compound & symmetry & system & theory & quasiparticle mass renormalisation m*/m_DFT within the Gutzwiller approximation (GA) & T-linear electronic heat capacity coefficient per formula unit within the Gutzwiller approximation (GA) [mJ/(mol K²)] & single-component local moment m_rms of the most magnetic site within the Gutzwiller approximation (GA) [μB] \\
\hline
Ni6InSn & P-6m2 & - & PBEsol+Gutzwiller & 1.17 & 10.5 & 1.09 \\
SrTi2O2F4 & I4/mmm & - & PBEsol+Gutzwiller & 1.11 & 9.4 & 1.28 \\
CaNi5 & P6/mmm & u: 4.0 & PBEsol+Gutzwiller with U = 4 eV & 1.08 & 22.1 & 0.98 \\
Ni9H & P-3m1 & u: 3.0 & PBEsol+Gutzwiller with U = 3 eV & 1.07 & 65.9 & 1.22 \\
VNi4As2 & P42/mnm & - & PBEsol+Gutzwiller & 1.06 & 7.2 & 1.39 \\